Simulation summary

one Nb atom on free-standing pristine monolayer GaSe | HSE06+rVV10 on r²SCAN+rVV10 geometries (remark: the same calculation in r2SCAN+rVV10 missed its lab check; the top is a crossing of two electronic states; the highest hop lies on one face, not in the crossing) | energy relative to the free atom (at the transition state for passing through): -1.33 eV